{"compound": "an isolated pair of neutral Na and Hg atoms", "system": "lowest electronic state found, classical scattering by the repulsive part of the potential, Na striking Hg at rest, by laboratory energy", "method": "scalar-relativistic r2SCAN", "remark": "not checked against measurements", "stopping cross section due to elastic nuclear collisions at 111 eV [eV Å²]": 80.5, "stopping cross section due to elastic nuclear collisions at 334 eV [eV Å²]": 144, "stopping cross section due to elastic nuclear collisions at 1115 eV [eV Å²]": 245, "stopping cross section due to elastic nuclear collisions at 3344 eV [eV Å²]": 365}
{"compound": "SiHN(C(CH3)(NCH3))(CH3)* → SiN(C(CH3)(NCH3))(CH3)* + H* on the Ru(0001) surface", "method": "harmonic transition-state theory on optB88-vdW//rev-vdW-DF2", "remark": "the same calculation in rev-vdW-DF2 missed its lab check on barriers", "log10 of the rate constant of the forward reaction in s⁻¹ at 200 °C": 10.8, "log10 of the rate constant of the forward reaction in s⁻¹ at 300 °C": 11.2, "log10 of the rate constant of the forward reaction in s⁻¹ at 400 °C": 11.5, "log10 of the reverse rate constant in s⁻¹ at 300 °C, per site at unit coverages": 10.2}
{"compound": "gas-phase dissociative electron attachment e⁻ + SnMe2Br → SnMeBr⁻ + CH3", "method": "ωB97M-V//ωB97X-D3(BJ)", "remark": "not checked against measurements", "reaction threshold energy from thermochemistry at 0 K [eV]": 0.13}
{"compound": "gaseous CdBr", "system": "name: cadmium monobromide", "method": "binary-encounter-Bethe (BEB) theory on Hartree-Fock orbitals with an ωB97M-V threshold", "remark": "not checked against measurements", "Maxwellian-averaged ionization rate coefficient at an electron temperature of 2 eV [m³/s]": 5.2e-16, "Maxwellian-averaged ionization rate coefficient at an electron temperature of 3 eV [m³/s]": 3.4e-15, "Maxwellian-averaged ionization rate coefficient at an electron temperature of 5 eV [m³/s]": 1.8e-14, "Maxwellian-averaged ionization rate coefficient at an electron temperature of 10 eV [m³/s]": 7.5e-14}
{"compound": "phosphorus-doped oxide (PSG) with 1 P per 8 Si (Si32P4O74 cell)", "system": "reaction P=O + NH3 → P(NH2)-OH of one molecule with one P=O bond, for one 1.45 Å P=O bond chosen for a low-energy transition state, attacked P bonded to 4 O, double-bonded O to 1 P", "method": "r2SCAN on r2SCAN+rVV10 geometries", "remark": "barely checked against measurements; the glass is a bond-switching model; probably about 0.2 eV too low, to judge by coupled cluster on molecules", "TS energy (relative to the isolated molecule and bare glass) [eV]": 1.36}
{"compound": "a-Al2O3 (7.2 OH/nm²)", "system": "bis(ethylcyclopentadienyl)ruthenium adsorbed on a full inhibitor layer of butylphosphonic acid (bound by BuPO3H2 + OH* → PC4H10O3* + H2O; 5.4 per nm²), less one molecule per cell,, 1.11 nm² slab cell, gas phase at 10 Pa", "method": "transition-state theory on r2SCAN+rVV10", "remark": "not checked against measurements; one patch of a glass that a learned potential made; the reference layer relaxed to a lower form; the slab has a lower form; with estimated vibrations", "log₁₀ of the equilibrium fractional surface coverage of the undissociated molecule at 250 °C, reactions excluded": -7.0}
{"compound": "zinc-blende ZnSe", "system": "B incorporated on the Zn sublattice, defects of charge +1 at 1 × 10²⁰ cm⁻³, no scattering by free electrons or holes", "method": "HSE06 (partly with r2SCAN force constants) + T-matrix and Boltzmann transport", "remark": "the same calculation in r2SCAN missed its lab check on dopants that give free carriers; the defect's scattering is probably a little low", "k_L (T = 300 K, boundary scattering length 20 nm) [W/(m·K)]": 3.44, "k_L (T = 300 K, boundary scattering length 100 nm) [W/(m·K)]": 6.44, "k_L (T = 300 K, boundary scattering length 1000 nm) [W/(m·K)]": 10.6}
{"compound": "adsorbate-free Si(001)-(2×1) with one Sn atom immediately below the reaction site", "system": "reaction BH3(g) → BH2* + H* (dissociative adsorption) at the two atoms of one dimer (bare Si and bare Si), 2.36 nm² surface cell", "method": "rev-vdW-DF2//r2SCAN+rVV10", "remark": "r2SCAN+rVV10 missed its lab check on barriers", "surface reaction barrier from the adsorbed reactant, E_act [eV]": 0.07, "transition state energy with respect to the isolated reactants [eV]": -1.84, "reverse barrier [eV]": 0.04}